crystal, space group, system, functional, result
intermetallic Ba4Ag2Ga, R-3m, "neutral V_Ag center, 28-atom cell", GGA-PBEsol, density of states within about 0.4 eV of the Fermi level 0.851 states/eV per atom
Ru5Pt7, Cm, "Au substituting for Pt (site 1 of 7), 1 in 21", GGA-PBEsol, density of states within about 0.4 eV of the Fermi level 1.038 states/eV per atom
barium zinc nitride (Ba4Zn4N), I4/mmm, "neutral Zn_i center, 36-atom cell", r²SCAN+D4+SOC, density of states within about 0.4 eV of the Fermi level 0.639 states/eV per atom
intermetallic MoAl5, R-3c, "Pt_Mo center, 1 in 8", r²SCAN+D3(BJ)-ATM+SOC, density of states within about 0.4 eV of the Fermi level 0.286 states/eV per atom
intermetallic HfZrTa2Nb2, Cm, -, r²SCAN, density of states within about 0.4 eV of the Fermi level 1.228 states/eV per atom; energy of mixing from HfTaNb and ZrTaNb in the P3m1 structure 0.222 meV/atom
uranium bismuth telluride (UBiTe), P4/nmm, "neutral Bi_U center, 24-atom cell", r²SCAN, density of states within about 0.4 eV of the Fermi level 0.832 states/eV per atom; spin polarisation near the Fermi level 74.76 %; net spin moment of the cell 19.34 μB; largest spin moment on one atom 2.669 μB
calcium nickel copper silicide (CaNiCuSi2), I-4m2, "neutral V_Cu center, 25-atom cell", r²SCAN, density of states within about 0.4 eV of the Fermi level 0.474 states/eV per atom
YPdAl5, P4/mmm, "Ag substituting for Pd, 1 in 4", r²SCAN+SOC, density of states within about 0.4 eV of the Fermi level 0.295 states/eV per atom